First-principles data

| Compound | Space group | Functional | Result |
|---|---|---|---|
| CsHfS3 | C2/c, no. 15 | r2SCAN+rVV10 | energy above hull 19 meV/atom; cohesive energy 4.95 eV/atom; density 4.61 g/cm³; formation energy with spin-orbit coupling -1.610 eV/atom |
| CaVTeO6 | P-31c, no. 163 | HSE06 | calculated least direct gap 2.99 eV; calculated band gap with spin-orbit coupling 2.89 eV |
| Ti4Fe5Zn | P4/mmm | r²SCAN | mean Bader basin volume (Ti) 10.2 Å³; mean Bader basin volume (Fe) 16.1 Å³; mean Bader basin volume (Zn) 13.2 Å³ |
| SrAlTaO5 | C2/c, no. 15 | r²SCAN | elastic constant (C46) 23.7 GPa |
| Tl2UCl5F | Cm | r2SCAN+rVV10 | mean Bader basin volume (Tl) 31.6 Å³; mean Bader basin volume (U) 18.3 Å³; mean Bader basin volume (Cl) 30.3 Å³; mean Bader basin volume (F) 18.2 Å³ |
| PbVOBr4 | C2, no. 5 | r2SCAN+U+rVV10 | nearest neighbours (V–O) 1.63 Å; nearest neighbours (V–Br) 2.53 Å; nearest neighbours (Pb–Br) 3.13 Å |
| MnZn2Al | P4/mmm | r²SCAN | states at the Fermi level per eV per atom of its element (Mn 3d) 0.57; states at the Fermi level per eV per atom of its element (Zn 3d) 0.009; states at the Fermi level per eV per atom of its element (Al 3p) 0.25 |
| NaCd4P3 | R-3m, no. 166 | r²SCAN | gap slope with pressure 14.6 meV/GPa; calculated gap slope with log volume -0.62 eV; calculated least direct gap slope with log volume -0.62 eV; hydrostatic bulk modulus 42.7 GPa |
| CaLaNiGa | Amm2, no. 38 | r²SCAN | shear modulus 15.4 GPa; Young's modulus 41.6 GPa; Poisson ratio 0.35; density 5.17 g/cm³; hydrostatic bulk modulus 45.3 GPa; universal anisotropy index 1.1 |
| BaInSb | Pnma, no. 62 | r2SCAN+rVV10 | permittivity at 633 nm (ε1) 13; permittivity at 633 nm (ε2) 17 |
| La2Ag4Zn3In | P-4m2, no. 115 | r²SCAN | width of hyperbolic range 0.00 eV; mean interband ε2 from 800 to 2500 nm 35 |
| FeTh2Se5 | C2/c, no. 15 | r²SCAN | largest spin moment within a sphere 3.40 μB; mean spin splitting in the top 1 eV of filled states 0.057 eV; mean spin splitting in the bottom 1 eV of empty states 0.040 eV; best other order less best altermagnet 5.2 meV per magnetic atom |
| RhPt2Ga8 | C2/m, no. 12 | r²SCAN | calculated band gap 0.00 eV |
| Fe3PtAl4 | P4/mmm, no. 123 | r²SCAN | magnetisation 0.30 T; spin polarisation at Fermi level -44 % |
| Na2WTe4O12 | C2/c, no. 15 | r2SCAN + SOC | r2SCAN gap with the coupling 3.33 eV |
| RbAg3Br6 | P1, no. 1 | r2SCAN+rVV10 | nearest neighbours (Ag–Br) 2.56 Å; nearest neighbours (Rb–Br) 3.30 Å |